Simulation summary

When a Ga atom (neighbours O at 1.85, 1.86, 1.87 and 2.06 Å; H at 1.89 Å; nearest metal Ga at 2.81 Å; 1.45 Å from the defect) at an O vacancy holding one H (charge 0; as H on metal; the missing O was bonded to 1 In and 3 Ga; nearest metals Ga at 1.4 Å, Ga at 2.2 Å, In at 2.3 Å, Ga at 2.7 Å and Ga at 3.3 Å) in a-InGaO (In:Ga = 1:2) is calculated with r2SCAN (remark: a learned potential made the glass; it may ionize in a larger cell; this form is never the stable one in HSE06), the integrated s spin density within the atom's PAW sphere is 0.012 electrons, the p-orbital spin population in the atom's PAW sphere is 0.016 electrons and the d spin density integrated over the atom's PAW sphere is 0.012 electrons.